Computed values

## bond-breaking step RhCl(PF₃)₂* → Rh(PF₃)₂* + Cl* on aluminum-precovered rhodium (111), 11.4 Al nm⁻², 1.57 nm² cell
harmonic transition-state theory on r2SCAN+rVV10//rev-vdW-DF2 results
remark: the same calculation in rev-vdW-DF2 missed its lab check on clean surfaces' barriers; the surface itself rearranges; counts from the reactant's rearranged layer; the top may be too high, as its layer is in a higher form than the reactant's; the search may have missed a lower arrangement of the layer; the slab's lower magnetic state isn't used; may be too fast, as any rise to the separated fragments isn't counted
log10 of the reaction probability per collision from the gas (300 °C): 0.0

## the reaction Ir(EtCp)(chd)* → Ir(cyclo[CH2CHCHCHCHCH])(EtCp)* + H* on Ir(111) precovered with 5.6 CO per nm², 1.61 nm² cell, chd: 1,3-cyclohexadiene
harmonic transition-state theory on rev-vdW-DF2 results
remark: this method missed its lab check on clean surfaces' barriers; any barrier to entering the layer is left out; may be too fast, as any rise to the separated fragments isn't counted
log10 of the reaction probability per collision from the gas (300 °C, if the layer doesn't block it): -0.1

## surface reaction SiH₂I₂_ad → SiHI₂_ad + H_ad on Si-terminated MoSi₂(112) (tetragonal phase) in the presence of 5.6 coadsorbed I per nm², 1.24 nm² cell
harmonic transition-state theory on rev-vdW-DF2 results
remark: this method missed its lab check on clean surfaces' barriers; the barrier may be far too high, as the path may not begin at the reactant's lowest pose; the surface itself rearranges; the layer rearranges into a higher form than its reference, and a lower one may exist; the search may have missed a lower arrangement of the layer
log10 of the reaction probability per collision from the gas (300 °C, if the layer doesn't block it): -12.1

## reaction Pt(CH3)3(Cp)* → Pt(CH3)3* + (Cp)* on Si-terminated PtSi(011) (axes b < a < c) precovered with 15.8 Si per nm², 1.58 nm² cell
harmonic transition-state theory on RPBE//rev-vdW-DF2 results
remark: the search may have missed a lower arrangement of the layer; DFT didn't follow the whole path; may be too fast, as any rise to the separated fragments isn't counted
log10 of the reaction probability per collision from the gas (300 °C): -16.5

## elementary step SiH(CH₃)₃* → SiH(CH₃)₂* + CH₃* on Ru(0001) at an Cl precoverage of 5.9 nm⁻², 1.02 nm² cell
harmonic transition-state theory on optB88-vdW//rev-vdW-DF2 results
remark: the same calculation in rev-vdW-DF2 missed its lab check on clean surfaces' barriers; the barrier may be too high, as the path starts above the reactants' lowest state; any barrier to entering the layer is left out; only an estimate, as no saddle converged; may be too fast, as any rise to the separated fragments isn't counted
log10 of the reaction probability per collision from the gas (300 °C, if the layer doesn't block it): -6.2

## bond-breaking step HCOOH* → HCOO* + H* on bromine-precovered molybdenum (321), 6.3 Br nm⁻², 1.11 nm² cell
harmonic transition-state theory on RPBE//rev-vdW-DF2 results
remark: any barrier to entering the layer is left out
log10 of the reaction probability per collision from the gas (300 °C, if the layer doesn't block it): -8.7

## Si₃H₈* dissociation to SiH₃SiHSiH₃* + H* on the (101̄2) face of Si-terminated TaSi₂ carrying 7.9 CH₃ per nm², 1.53 nm² cell
harmonic transition-state theory on RPBE//rev-vdW-DF2 results
remark: the layer has a lower arrangement that the search missed; the saddle has no imaginary mode on a rigid slab; the surface itself rearranges; counts from the reactant's rearranged layer; the top may be too high, as its layer is in a higher form than the reactant's; any barrier to entering the layer is left out; the saddle is mainly another motion than the bond's breaking; further bonds break past the saddle
log10 of the reaction probability per collision from the gas (300 °C, if the layer doesn't block it): -36.2

## elementary step SiH₄* → SiH₃* + H* on the Cl-precovered (8.8 per nm²) Si-terminated RhSi(011) surface of MnP type, axes b < a < c, 1.58 nm² cell
harmonic transition-state theory on RPBE//rev-vdW-DF2 results
remark: any barrier to entering the layer is left out; the saddle is mainly another motion than the bond's breaking
log10 of the reaction probability per collision from the gas (300 °C, if the layer doesn't block it): -14.5